First-principles data

compound	space group	case	functional	remark	theoretical minimum direct band gap [eV]	lab value
Cs2TeBr3Cl3	Cm	-	PBEsol	doubtful: it relaxed to a cell whose proportions differ from the given one's by over 8%	2.447	-
AgAlS2	P-4m2	at 0.5 GPa	HSE06	-	2.717	AgAlS2 (chalcopyrite, I-42d) at ambient pressure: band gap = 3.13 eV
NaInW2O8	P-3m1	-	evGW0@r²SCAN	-	6.966	-
Pb2SnZnSe4	Pm	on the lattice of Pb2SnZnS4	HISS	-	1.784	-